Simulation summary

Task: estimate the LC-ωPBE result for AgGeRhS4 (Imma).
Answer: computed band gap 5.90 eV

Task: estimate the r²SCAN result for Se4V2Zr (Cm).
Answer: computed band gap 0.18 eV

Q: What does LAK give for Ba3O7Zr2 (Immm) (on the lattice of Ba3Ti2O7)?
A: The computed band gap is 4.17 eV.

Q: What does HSE03 give for AuIn5Pd3Sn3 (Cm)?
A: The computed band gap is 0.00 eV.

Q: What does PBEsol+DMFT give for LiNi5 (R32)?
A: The computed band gap is 0.00 eV.

Q: What does HSE06 give for Mn2Na2NiO6 (R3)?
A: The computed band gap is 3.30 eV.

Task: estimate the HSE06 result for HgSb2 (P-3m1).
Answer: computed band gap 0.00 eV

Q: What does HSE06 give for Ni2SeTeY7 (Imm2)?
A: The computed band gap is 0.00 eV.

Task: estimate the HSE06 result for Y3Sc3Al2N8 (R3m).
Answer: computed band gap 1.06 eV

Q: What does r2SCAN0 give for In2MgO4 (Cmce)?
A: The computed band gap is 3.33 eV.

Task: estimate the HSE12s result for Ag2AlAu (P4/mmm).
Answer: computed band gap 0.00 eV

Task: estimate the r²SCAN result for Ni5Ta (P4/mmm).
Answer: computed band gap 0.00 eV